Simulation summary

We ran PET-OMAD-S (machine-learned potential) on the (0001) surface of D024 ZrPt3 (P63/mmc) (11.5 Å film) and found that its surface energy is 1.86 J/m2.

We ran MACE-MPA-0 (machine-learned potential) on the (010) surface of Pd3Au4 (Immm) (5.9 Å film) and found that its surface energy is 1.26 J/m2.

When the (100) facet of Rh2LaP2 (P4/nmm) (thickness t = 6.2 Å) is calculated with PBEsol, the surface energy is 1.38 J/m2.

When the (001) surface of Na4InBr5 (I4/m) (12.2 Å film) is calculated with HSE06, the surface energy is 0.07 J/m2.

When the (101) facet of W4VSi3 (I4/mcm) (thickness t = 4.3 Å) is calculated with PBEsol, the surface energy is 2.50 J/m2.

When the (010) facet of MoV (Pmmn) (thickness t = 13.0 Å) is calculated with HSE06 (remark: doubtful: it includes the strain energy of another functional's geometry), the surface energy is 3.05 J/m2.

We ran r2SCAN on the (110) surface of Fe3Ge (Fm-3m) (4.0 Å film) (remark: doubtful: it includes the strain energy of another functional's geometry) and found that its surface energy is 1.66 J/m2.

When the (100) facet of Ge9C (Imm2) (thickness t = 5.8 Å) is calculated with PBEsol, the surface energy is 0.95 J/m2.

When the (110) facet of PdV5 (C2/m) (thickness t = 11.4 Å) is calculated with PBEsol, the surface energy is 2.75 J/m2.

When the (010) facet of WV9 (P2_1/m) (thickness t = 6.3 Å) is calculated with r²SCAN+SOC (remark: doubtful: it includes the strain energy of another functional's geometry), the surface energy is 2.79 J/m2.

When the (110) facet of Al2GeS (I-42d) (thickness t = 9.9 Å) is calculated with PBEsol, the surface energy is 0.70 J/m2.

When the (110) facet of L10 NiFe (P4/mmm) (thickness t = 5.2 Å) is calculated with EAM (force field), the surface energy is 1.70 J/m2.